{"compound": "gaseous PdMe2(PMe3)⁺", "system": "doublet, rearranged, cation of: dimethyl(trimethylphosphine)palladium", "method": "ωB97X-D3(BJ)", "Hirshfeld charge on the Pd atom [e]": 0.52, "Hirshfeld spin population on the Pd atom": 0.81}